First-principles data

crystal & theory & Ir-C distance in the transition state (breaking bond) [Å] & magnitude of the transition state's imaginary frequency (rigid slab) [cm-1] & net Bader charge on the adsorbate in the transition state [e] & zero-point correction to the forward barrier [eV] \\
\hline
Ir(CH2CHCCH2)(ads) → Ir(ads) + CH2CHCCH2(ads) on Ir(111) & rev-vdW-DF2 & 2.56 & 129 & -0.35 & -0.02 \\